SevenNet-l3i5 (machine-learned potential) run on trigonal Ac₂SeTeBr₂ [P3̄m1] (remark: doubtful: the cell is unstable against strain in DFT) finished: stiffness matrix element C11 = 59.53 GPa, stiffness matrix element C12 = 95.05 GPa, stiffness matrix element C13 = 24.64 GPa, stiffness matrix element C33 = 40.24 GPa, stiffness matrix element C44 = 15.06 GPa